r2SCAN+rVV10 gives Hg5I2 (C2/m) a ratio of bulk modulus to shear modulus of 2.24, a longitudinal speed of sound of 1.93 km/s, a speed of sound (transverse waves) of 1.02 km/s, a mean acoustic wave velocity of 1.14 km/s, a Debye characteristic temperature of 108 K and an amorphous limit of the lattice thermal conductivity of 0.22 W/mK.

r2SCAN gives Mg5Se4S (Immm) a ratio of bulk modulus to shear modulus of 1.42, a longitudinal speed of sound of 5.83 km/s, a speed of sound (transverse waves) of 3.51 km/s, a mean acoustic wave velocity of 3.88 km/s, a Debye characteristic temperature of 427 K and an amorphous limit of the lattice thermal conductivity of 0.97 W/mK.

r2SCAN gives Hf4ZnC2Bi (P-6m2) (remark: metallic, and in good metals electrons carry most of the heat) a ratio of bulk modulus to shear modulus of 1.77, a longitudinal speed of sound of 4.35 km/s, a speed of sound (transverse waves) of 2.47 km/s, a mean acoustic wave velocity of 2.75 km/s, a Debye characteristic temperature of 317 K and an amorphous limit of the lattice thermal conductivity of 0.78 W/mK.

r2SCAN gives Ti2CoIr2CuIn2 (P-4m2) (remark: metallic, and in good metals electrons carry most of the heat) a ratio of bulk modulus to shear modulus of 3.20, a longitudinal speed of sound of 4.77 km/s, a speed of sound (transverse waves) of 2.24 km/s, a mean acoustic wave velocity of 2.52 km/s, a Debye characteristic temperature of 302 K and an amorphous limit of the lattice thermal conductivity of 0.84 W/mK.

r2SCAN predicts that Y4Al3Sn (Pmm2) (remark: metallic, and in good metals electrons carry most of the heat) has a ratio of bulk modulus to shear modulus of 1.61, a longitudinal speed of sound of 5.27 km/s, a speed of sound (transverse waves) of 3.07 km/s, a mean acoustic wave velocity of 3.41 km/s, a Debye characteristic temperature of 342 K and an amorphous limit of the lattice thermal conductivity of 0.72 W/mK.

r2SCAN gives Ba8ZnIn2 (C2/m) (remark: metallic, and in good metals electrons carry most of the heat) a ratio of bulk modulus to shear modulus of 1.50, a longitudinal speed of sound of 2.39 km/s, a speed of sound (transverse waves) of 1.42 km/s, a mean acoustic wave velocity of 1.57 km/s, a Debye characteristic temperature of 130 K and an amorphous limit of the lattice thermal conductivity of 0.23 W/mK.

r2SCAN+rVV10 predicts that ZnInBi (F-43m) (remark: metallic, and in good metals electrons carry most of the heat) has a ratio of bulk modulus to shear modulus of 4.87, a longitudinal speed of sound of 2.81 km/s, a speed of sound (transverse waves) of 1.13 km/s, a mean acoustic wave velocity of 1.28 km/s, a Debye characteristic temperature of 128 K and an amorphous limit of the lattice thermal conductivity of 0.32 W/mK.

r2SCAN gives V2CoPd (P4/mmm) (remark: metallic, and in good metals electrons carry most of the heat) a ratio of bulk modulus to shear modulus of 2.11, a longitudinal speed of sound of 5.73 km/s, a speed of sound (transverse waves) of 3.09 km/s, a mean acoustic wave velocity of 3.45 km/s, a Debye characteristic temperature of 437 K and an amorphous limit of the lattice thermal conductivity of 1.2 W/mK.

r2SCAN predicts that La3Ru2Au (P4/mmm) (remark: metallic, and in good metals electrons carry most of the heat) has a ratio of bulk modulus to shear modulus of 4.70, a longitudinal speed of sound of 3.36 km/s, a speed of sound (transverse waves) of 1.37 km/s, a mean acoustic wave velocity of 1.55 km/s, a Debye characteristic temperature of 160 K and an amorphous limit of the lattice thermal conductivity of 0.41 W/mK.

r2SCAN gives Ni21Zn2B20 (I4/mmm) (remark: metallic, and in good metals electrons carry most of the heat) a ratio of bulk modulus to shear modulus of 2.50, a longitudinal speed of sound of 7.33 km/s, a speed of sound (transverse waves) of 3.75 km/s, a mean acoustic wave velocity of 4.20 km/s, a Debye characteristic temperature of 615 K and an amorphous limit of the lattice thermal conductivity of 2.0 W/mK.

r2SCAN gives TiTaCrIr (F-43m) (remark: metallic, and in good metals electrons carry most of the heat) a ratio of bulk modulus to shear modulus of 2.25, a longitudinal speed of sound of 5.42 km/s, a speed of sound (transverse waves) of 2.86 km/s, a mean acoustic wave velocity of 3.20 km/s, a Debye characteristic temperature of 388 K and an amorphous limit of the lattice thermal conductivity of 1.0 W/mK.

r2SCAN gives Na2MoO4 (Fd-3m) a ratio of bulk modulus to shear modulus of 1.79, a longitudinal speed of sound of 5.34 km/s, a speed of sound (transverse waves) of 3.02 km/s, a mean acoustic wave velocity of 3.36 km/s, a Debye characteristic temperature of 422 K and an amorphous limit of the lattice thermal conductivity of 1.1 W/mK.